Crystal & Symmetry & Case & Method & Remark & Result \\
\hline
Mg-Ti compound MgTi & P$\bar{6}$m2, hexagonal & - & DFT-HSE06 & - & electronic density of states near the Fermi level (within about 0.2 eV) 0.449 states/eV per atom \\
Zr-Pt compound Zr$_3$Pt & Pm$\bar{3}$n, cubic & - & SCAN+rVV10 & doubtful: the average over energy may be far from the value at the Fermi level itself, and can even change the other way & electronic density of states near the Fermi level (within about 0.2 eV) 1.072 states/eV per atom \\
nickel monoaluminide (NiAl) & Amm2, orthorhombic & - & DFT-PBEsol & - & electronic density of states near the Fermi level (within about 0.2 eV) 0.621 states/eV per atom \\
MAX-phase niobium gallium carbide & - & ε$_{biax}$ = +2.4% in the (10$\bar{1}$0) plane, all other strains zero & DFT-PBEsol & - & electronic density of states near the Fermi level (within about 0.2 eV) 0.455 states/eV per atom; energy relative to the unstrained structure 21.59 meV per atom; average in-plane normal stress (+ tensile, − compressive) 9.527 GPa \\